Computed values

With PBEsol, we obtain for AlScCO [R-3m, No. 166] a formation energy of -1.77 eV/atom. With r2SCAN+D4, we obtain for Cd2ZnBeSe4 [P-42m, No. 111] a formation energy of -0.78 eV/atom. With AM05, we obtain for SrTiGe [P4/nmm] (remark: doubtful: it includes the strain energy of another functional's geometry) a formation energy of -0.45 eV/atom. Calculations on LaCu5 [F-43m] with rSCAN yield a formation energy of -0.09 eV/atom. In the lab, LaCu5 (P6/mmm) shows a formation enthalpy of -75.7 kJ/mol, or -0.131 eV/atom (298 K). With rSCAN, we obtain for GaAuYMg [F-43m, No. 216] a formation energy of -0.69 eV/atom. Calculations on Hg2Cd3S5 [R3m, No. 160] with PBEsol+D3 yield a formation energy of -0.56 eV/atom. Calculations on Al2InNSb2 [Cm, No. 8] with PBEsol yield a formation energy of -0.22 eV/atom. With r2SCAN+D4, we obtain for Li2TlAsO4 [I-42m] a formation energy of -1.71 eV/atom.